compound; symmetry; system; method; cleaving energy [J/m²]
Ga3SeS2; Cm; sheet, 2 layers; r2SCAN+D3(BJ); 0.3